Computed values

La$_{8}$S$_{3}$Se$_{4}$Si [R-3m] by r2SCAN+rVV10 → real part of the relative permittivity at 633 nm 0.53, imaginary part of the dielectric constant at a wavelength of 633 nm 4.0
Br$_{3}$CdClTl$_{2}$ [Immm] by r2SCAN+rVV10 → volume per atom 32 Å³ per atom